Pd3Ni3AgAu2In6 (space group R3) by HISS → computed band gap 0.00 eV
ordered Mg0.5Cd0.5Te (space group Cm), (010) facet, film 11.4 angstroms in thickness by HSE03 → computed band gap 2.48 eV